Computed values

O8 Pd4 Sr1 [R-3m], under biaxial strain of +3% in the (0001) plane, other dimensions fixed by AM05 -> energy relative to the unstrained structure 20.93 meV atom⁻¹, mean biaxial stress (tension positive) 7.001 GPa
Ir1 Pt2 Ru3 Sn3 Ti3 [Imm2], +0.75% [100] uniaxial strain by MACE-MPA-0 (machine-learned potential) -> energy relative to the unstrained structure 0.402 meV atom⁻¹, uniaxial stress (tension positive) 1.074 GPa
Ag1 Ca2 Cl6 Li1 [R3], +1% (0001) biaxial strain by r²SCAN -> energy relative to the unstrained structure 0.631 meV atom⁻¹, mean biaxial stress (tension positive) 0.433 GPa
Ag2HgSiSe2Te2 [Pm], -3.6% uniaxial strain along [001] by r²SCAN -> energy relative to the unstrained structure 4.550 meV atom⁻¹, uniaxial stress (tension positive) -1.359 GPa
Hf6 N1 O1 [P-3], +1% (0001) biaxial strain by PET-MAD-S 1.6 (machine-learned potential) -> energy relative to the unstrained structure 3.173 meV atom⁻¹, mean biaxial stress (tension positive) 2.915 GPa
tetragonal cesium lead tribromide, -1% [100] uniaxial strain by PET-MAD-S 1.6 (machine-learned potential) -> energy relative to the unstrained structure 0.235 meV atom⁻¹, uniaxial stress (tension positive) -0.184 GPa
n = 2 Ruddlesden–Popper Sr3Ti2O7, -3% (110) biaxial strain by PET-OMat-S+D3(BJ) (machine-learned potential) -> energy relative to the unstrained structure 23.76 meV atom⁻¹, mean biaxial stress (tension positive) -10.33 GPa
Ag3 Sn1 Sr4 [Pmm2], under biaxial strain of +3% in the (001) plane, other dimensions fixed by r²SCAN (remark: doubtful) -> energy relative to the unstrained structure 11.76 meV atom⁻¹